crystal  symmetry  case  method  remark  A$_{iso}$(⁶⁹Ga) [MHz]  b(⁶⁹Ga) (axial hf term, A∥ = a + 2b) [MHz]
wurtzite GaN  P6$_3$mc  Co-for-Ga substitution (Co$_\text{Ga}$), charge -1, spin 3/2, about C3v symmetry, nucleus: Ga with 4 N at 1.91 to 1.96 Å, 3.18 Å from the atom with the most spin, mean of 6 alike  DFT-HSE06  the isotropic part lacks core polarization  2.69  -0.47